DFT results

Q: What does rev-vdW-DF2 give for gaseous Pb(C12H28NP2Se2)2 (C12H28NP2Se2 has SMILES CC(C)P(=[Se])(N=P([Se-])(C(C)C)C(C)C)C(C)C) (from the crystal with space group C2/c, 4 formula units per primitive cell)?
A: The dipole moment is 2.03 D and the mean Pb-Se bond length is 2.938 Å.

Task: estimate the ωB97M-V without VV10//ωB97X-D3(BJ) result for gaseous Cu(nacnac)(N2) (name: (N,N'-dimethyl-2,4-pentanediiminato)(dinitrogen)copper).
Answer: dipole moment 0.62 D

Task: estimate the rev-vdW-DF2 result for gaseous Ti2(C7H17N2O)2(OiPr)6 (C7H17N2O has SMILES CN(C)CC([O-])CN(C)C) (from the crystal with space group C2/c, 4 formula units per primitive cell, hypothetical packing copied from the Zr analogue, an ordered model of a disordered crystal).
Answer: dipole moment 1.93 D, mean Ti-O bond length 1.980 Å, mean Ti-N bond length 3.140 Å and mean bridged Ti-Ti distance 2.993 Å

Task: estimate the ωB97X-D3(BJ) result for gaseous IrH(SiHCl2)(hfac)(CO) (hfac: hexafluoroacetylacetonate).
Answer: dipole moment 1.69 D

Task: estimate the rev-vdW-DF2 result for gaseous Fe(C18H26Si) (C18H26Si has SMILES CC1(C)C=C[C-]([Si](C)(C)[C-]2C=CC(C)(C)C=C2)C=C1) (from the crystal with space group P21/c, 4 formula units per primitive cell).
Answer: dipole moment 0.96 D and mean Fe-C bond length 2.065 Å

Q: What does ωB97M-V without VV10//ωB97X-D3(BJ) give for gaseous La(NCO)3 (name: tris(isocyanato)lanthanum)?
A: The dipole moment is 3.91 D.

Q: What does rev-vdW-DF2 give for gaseous ZnC7H14O, the monomer of Zn4(C5H9O)4(Et)4 (C5H9O has SMILES [O-]CC1CCC1) (from the crystal with space group I41/a, 2 formula units per primitive cell)?
A: The dipole moment is 1.72 D and the lowest harmonic wavenumber is 14 cm-1.

Q: What does rev-vdW-DF2 give for gaseous Ru(C9H5F3N3)2(CO)2 (C9H5F3N3 has SMILES FC(F)(F)c1cc(-c2ccccn2)[n-]n1) (from the crystal with space group Pbca, 8 formula units per primitive cell)?
A: The dipole moment is 10.30 D, the mean Ru-C bond length is 1.877 Å and the mean Ru-N bond length is 2.098 Å.

Task: estimate the ωB97X-D3(BJ) result for gaseous RuH(CH2CHCH2)2(CH3O).
Answer: dipole moment 2.55 D

Task: estimate the ωB97X-D3(BJ) result for gaseous In(PH2)Cl2.
Answer: dipole moment 3.06 D

Q: What does ωB97X-D3(BJ) give for gaseous WCl3F3?
A: The dipole moment is 0.74 D.

Q: What does ωB97X-D3(BJ) give for gaseous NbF3I2?
A: The dipole moment is 1.31 D.

Task: estimate the PBE0-D3(BJ) result for gaseous cyclo[C(CHCHO)CHCHCHCH].
Answer: dipole moment 3.41 D, HOMO energy -6.96 eV, calculated HOMO-LUMO gap 3.88 eV, zero-point energy 284.2 kJ/mol and standard entropy at 298 K 343 J/(mol K)

Q: What does rev-vdW-DF2 give for gaseous Yb(hmds)2(tmeda) (from the crystal with space group C2/c, 2 formula units per primitive cell)?
A: The dipole moment is 7.74 D and the mean Yb-N bond length is 2.434 Å.

Task: estimate the ωB97X-D3(BJ) result for gaseous Mo((CH3)3CN)2(CH3)Cl.
Answer: dipole moment 3.82 D

Q: What does ωB97X-D3(BJ) give for gaseous Mo(OH)3Cl2?
A: The dipole moment is 2.22 D.